{"formula": "an α-In2Se3-type monolayer of AlInSeTe2 (Te-Al-Se-In-Te from the bottom)", "case": "the polar form is the one with its fourfold metal below, in the reversed form with its fourfold metal above, on the polar form's lattice", "xc": "DFT-PBEsol", "remark": "not checked against measurements", "electrostatic potential step (vacuum above minus below) [V]": 1.227}
{"formula": "1L-GaS on polar 1L-Ga2Te3 (α-In2Se3 type)", "case": "commensurate 2×2/√3×√3 heterobilayer, twist angle 30°, strain applied to the polar layer, whose dipole points away from GaS on its 6-fold coordinated face", "xc": "rev-vdW-DF2", "remark": "not checked against measurements", "electrostatic potential step (vacuum above minus below) [V]": -0.666}
{"formula": "1L-GaSe on polar 1L-In2Te3 (α-In2Se3 type)", "case": "√3×√3 polar layer rotated 30° and strained to the 2×2 GaSe lattice, with its polarization and tetrahedrally coordinated side toward the overlayer", "xc": "HSE06-D3(BJ) on r²SCAN+rVV10 geometries", "remark": "not checked against measurements", "electrostatic potential step (vacuum above minus below) [V]": 1.041}
{"formula": "Bi2Se3 monolayer on a polar α-In2Se3 monolayer", "case": "1×1-on-1×1 heterostructure, misfit strain in the polar layer, its tetrahedral side in contact, its dipole directed toward Bi2Se3", "xc": "r²SCAN+rVV10", "remark": "not checked against measurements", "electrostatic potential step (vacuum above minus below) [V]": 1.294}